Calculated properties

Si(110) with one H on each top Si atom, etch step (*Si)(*SiH)Si(OH)2 + OH(g) → Si-O-Si, with the radical bridging the two atoms whose bond has parted (OH• breaking the Si-Si chain bond; once the site has reacted with 1 H2O), periodic surface cell, 1.25 nm² in area / r2SCAN+rVV10 (remark: not checked against measurements) / reaction energy from the separated reactants to the product: -2.53 eV
amorphous In-Zn mixed oxide with a molar In-to-Zn ratio of 1:5, Zn atom (bonded to 5 O; to 4 O without the defect; 2.47 Å from the defect) at interstitial H (charge -1; as a hydroxyl; nearest metals Zn at 2.2 Å, Zn at 2.3 Å, Zn at 2.4 Å, Zn at 2.4 Å and Zn at 2.5 Å) / DFT-r2SCAN (remark: not checked against measurements; a learned potential made the glass; metals trap two of the electrons, and in HSE06 such forms are almost never as stable as charge +1; includes a lasting rearrangement of the glass; without the cell's charged background, about 0.2 eV higher per unit of positive charge; with the core hole its sign may differ) / Zn 1s binding energy shift in the initial-state approximation, relative to the Zn mean in the pristine film: -0.34 eV / initial-state ΔBE(Zn 1s) vs. the same atom without the defect: -0.28 eV
amorphous Ga-Zn mixed oxide with a molar Ga-to-Zn ratio of 1:1, Ga atom (bonded to 4 O; to 5 O without the defect; 2.16 Å from the defect) at an O vacancy (charge 0; the missing O was bonded to 1 Ga and 3 Zn; nearest metals Zn at 1.6 Å, Zn at 1.6 Å, Zn at 1.9 Å, Ga at 2.2 Å and Ga at 3.2 Å) / DFT-r2SCAN (remark: not checked against measurements; a learned potential made the glass; with the core hole its sign may differ) / Ga 1s binding energy shift in the initial-state approximation, relative to the Ga mean in the pristine film: 0.12 eV / initial-state ΔBE(Ga 1s) vs. the same atom without the defect: 0.39 eV
Pca2₁ Hf0.5Zr0.5O2 with 6.25% Ca on cation sites, compensated by vacancies on 3.12% of O sites, ε = +2% (biaxial), (001) film, Hf15Zr15Ca2O62 SQS supercell, uniform P reversal, spacer and polar layers trading places / HSE06 on r2SCAN+rVV10 geometries / calculated band gap Eg (at the transition state): 5.08 eV
H2 adsorbed on Ru(10-15) precovered with 1.8 chd per nm², 1.69 nm² cell, chd: 1,3-cyclohexadiene / rev-vdW-DF2 (remark: this method missed its lab check on clean surfaces; an adsorbed state may be short-lived; it may split as it lands) / energy of adsorption (negative = exothermic): -0.55 eV
gaseous Mo(O)EtCl, name: chloro(ethyl)oxomolybdenum / binary-encounter-Bethe (BEB) theory on G0W0 levels//ωB97X-D3(BJ) (remark: not checked against measurements; a ground state's spin is unsure) / electron-impact total ionization cross section (TICS) at 50 eV: 15.5 Å² / electron-impact total ionization cross section (TICS) at 70 eV: 16.4 Å² / electron-impact total ionization cross section (TICS) at 100 eV: 15.9 Å² / electron-impact total ionization cross section (TICS) at 200 eV: 12.7 Å² / electron-impact total ionization cross section (TICS) at 500 eV: 7.46 Å² / electron-impact total ionization cross section (TICS) at 1000 eV: 4.53 Å²
Nb, Hf substitutional / DFT-PBEsol (remark: this method makes the host too soft in shear; a doubtful electronic state; this method missed its lab check) / formation energy change ΔE_form for a -1.5% hydrostatic change in cell volume: 59 meV / formation energy change ΔE_form for a +1.5% hydrostatic change in cell volume: -59 meV / change in defect formation energy at -1% strain under uniaxial stress along [100]: 12 meV / change in defect formation energy at +1% strain under uniaxial stress along [100]: -12 meV
TiO2:Lu,F (rutile, 1 Lu_Ti + 1 F_O in 16 f.u.), lowest-energy configuration found, relaxed to zero stress, space group Cm, parent rutile axes with a ≤ b / DFT (LDA) (remark: not checked against measurements; the rutile cell can't hold a distortion that may lower it; the cell is polar, so this may be a frozen ferroelectric's response; undoped rutile TiO2 comes out much too soft; includes local shifts around the defects) / ionic polarization calculated from formal charges: 2.7 μC/cm²
amorphous InGaZnO4 (cooled at 3 K/ps), In atom (bonded to 5 O; to 6 O without the defect; 1.96 Å from the defect) at an O vacancy with one H 2.9 Å away (charge -1; as H on metal; the missing O was bonded to 3 In; the metals nearest to the vacant site are In at 1.9 Å, In at 1.9 Å, In at 2.0 Å, Zn at 2.9 Å and Ga at 3.5 Å) / DFT-r2SCAN (remark: not checked against measurements; a learned potential made the glass; metals trap two of the electrons, and in HSE06 such forms are almost never as stable as charge +1; includes a lasting rearrangement of the glass; without the cell's charged background, about 0.2 eV higher per unit of positive charge; with the core hole its sign may differ) / In 1s binding energy shift in the initial-state approximation, relative to the In mean in the pristine film: 0.00 eV / initial-state ΔBE(In 1s) vs. the same atom without the defect: 0.62 eV
amorphous In-Zn oxide (In:Zn = 1:2), Zn atom (bonded to 4 O; 2.90 Å from the defect) at interstitial H (charge -1; as a hydroxyl; nearest metals Zn at 2.2 Å, In at 2.5 Å, Zn at 2.5 Å, Zn at 2.6 Å and Zn at 2.7 Å) / DFT-r2SCAN (remark: not checked against measurements; a learned potential made the glass; it may ionize in a larger cell; metals trap two of the electrons, and in HSE06 such forms are almost never as stable as charge +1; includes a lasting rearrangement of the glass; without the cell's charged background, about 0.2 eV higher per unit of positive charge; with the core hole its sign may differ) / Zn 1s binding energy shift in the initial-state approximation, relative to the Zn mean in the pristine film: 0.01 eV / initial-state ΔBE(Zn 1s) vs. the same atom without the defect: -0.07 eV
2H-WS2 (P63/mmc), Nb on W's site next to a vacancy of S, 2H polytype, at the measured lattice, charge -1 / DFT-r2SCAN (remark: such values missed their lab check, which had only other elements) / initial-state chemical shift of the W 4f binding energy with respect to the defect-free host, averaged over 2 atoms located 2.5 Å from the center of the defect: -0.61 eV / initial-state chemical shift of the S 2p binding energy with respect to the defect-free host, averaged over 2 atoms located 2.5 Å from the center of the defect: -0.72 eV / initial-state chemical shift of the sulfur 2p binding energy for one atom 2.6 Å from the centre of the defect, referenced to the perfect lattice: -0.86 eV / initial-state chemical shift of the S 2p binding energy with respect to the defect-free host, averaged over 2 atoms located 3.3 Å from the center of the defect: -0.42 eV / initial-state chemical shift of the W 4f binding energy with respect to the defect-free host, averaged over 2 atoms located 3.4 Å from the center of the defect: -0.47 eV / initial-state chemical shift of the S 2p binding energy with respect to the defect-free host, averaged over 2 atoms located 3.4 Å from the center of the defect: -0.67 eV
amorphous In-Ga mixed oxide with a molar In-to-Ga ratio of 2:1, In atom (bonded to 6 O; 3.85 Å from the defect) at an O vacancy holding one H (charge +1; as H on metal; the missing O was bonded to 4 In; nearest metals In at 2.2 Å, In at 2.2 Å, In at 2.5 Å, In at 2.6 Å and Ga at 3.6 Å) / LAK on r2SCAN geometries (remark: such values missed their lab check, which had only other elements; a learned potential made the glass) / quadrupole coupling constant C_Q of ¹¹⁵In: -95 MHz